GGA-PBE run on Pb₂ScNbO₆ (lead scandium niobate) (space group Pmm2) (remark: doubtful: it includes the strain energy of another functional's geometry) finished: formation enthalpy = -2.24 eV atom⁻¹